Formula	Symmetry	Case	Functional	Computed energy band gap [eV]
SO2	Aea2	at 3 GPa	LDA	1.6